According to DFT (PBE), SrInBi intermetallic (P63/mmc) (at the lattice parameters of SrAgBi) has an average nearest-neighbor distance of 3.104 Å and an average In-site bond length (3 nearest neighbors) of 2.856 Å.
At the DFT (PBEsol) level, ordered Mg0.25Cd0.5Hg0.25Te (Pm) ([010] axis strained by -2.25%, remaining dimensions unchanged) shows an average nearest-neighbor distance of 2.778 Å, a distance from mercury to the closest atom in its first coordination shell of 2.798 Å and a d_max from Hg to its first coordination shell of 2.809 Å.
At the DFT (PBEsol) level, Fe2Co5Cu3 intermetallic (P3m1) (at the lattice parameters of Fe2Co5Pd3) shows an average nearest-neighbor distance of 2.512 Å and an average Cu-site bond length (12 nearest neighbors) of 2.598 Å.
According to DFT (PBE), Rb2PtF6 (rubidium platinum fluoride) (P-3m1) (+1.5% shear deformation between [11-20] and [1-100]) has an average nearest-neighbor distance of 2.208 Å, a distance from rubidium to the closest atom in its first coordination shell of 3.045 Å and a d_max from Rb to its first coordination shell of 3.130 Å.
At the DFT (PBEsol) level, β-quartz GeO2 (remark: doubtful) shows an average nearest-neighbor distance of 1.754 Å and an average Ge-site bond length (4 nearest neighbors) of 1.754 Å.
At the DFT (r2SCAN) level, ordered Cd0.5Zn0.5Te (Pmn21) (under biaxial strain of +2% in the (001) plane, other dimensions fixed) shows an average nearest-neighbor distance of 2.726 Å, a distance from zinc to the closest atom in its first coordination shell of 2.679 Å and a d_max from Zn to its first coordination shell of 2.730 Å.
At the DFT (PBE) level, Cu5Zn8 (I-43m) (+1% biaxial strain in the (001) plane, other dimensions held) shows an average nearest-neighbor distance of 2.562 Å, a distance from copper to the closest atom in its first coordination shell of 2.552 Å and a d_max from Cu to its first coordination shell of 2.856 Å.
According to DFT (PBEsol), NiAs-type PtSn (P63/mmc) (+2% uniaxial strain along [1-100], other dimensions held) has an average nearest-neighbor distance of 2.741 Å, a distance from tin to the closest atom in its first coordination shell of 2.762 Å and a d_max from Sn to its first coordination shell of 2.766 Å.
According to DFT (PBEsol), an atomically thin sheet of NbCoTe2 (niobium cobalt telluride) (ε_biax = +2% in plane) has an average nearest-neighbor distance of 2.530 Å, a thickness t measured between outermost atomic centres of 4.603 Å, a distance from cobalt to the closest atom in its first coordination shell of 2.463 Å and a d_max from Co to its first coordination shell of 2.906 Å.
According to DFT (r2SCAN), ordered Hf0.25Ti0.75N (R-3m) ([0001] axis strained by +2%, remaining dimensions unchanged) has an average nearest-neighbor distance of 2.164 Å, a distance from titanium to the closest atom in its first coordination shell of 2.148 Å and a d_max from Ti to its first coordination shell of 2.176 Å.
At the DFT (PBEsol) level, an atomically thin sheet of In2GaSe3 (indium gallium selenide) (uniaxial strain of +1% parallel to the shortest primitive vector, no Poisson relaxation) shows an average nearest-neighbor distance of 2.555 Å, a thickness t measured between outermost atomic centres of 5.497 Å, a distance from gallium to the closest atom in its first coordination shell of 2.458 Å and a d_max from Ga to its first coordination shell of 2.501 Å.
According to DFT (PBEsol), Al2WHfN4 (aluminum tungsten hafnium nitride) (P3m1) (at the lattice parameters of Cr2WHfN4) has an average nearest-neighbor distance of 2.054 Å and an average Al-site bond length (6 nearest neighbors) of 2.038 Å.